Simulation summary

## Ru (0001), bare, (ethylcyclopentadienyl)(pyrrolyl)ruthenium adsorbed on a full inhibitor layer of acetylacetone (enol) (bound by Hacac → C5H7O2* + ½ H2; 2.5 per nm²), less one molecule per cell,, 1.57 nm² surface unit cell
r2SCAN+rVV10 results
shortest distance from the molecule's N to the surface's Ru: 2.23 Å
height of the precursor's Ru above the undisturbed layer's top heavy atom: 1.6 Å
net Bader charge of the adsorbed molecule: 0.05 e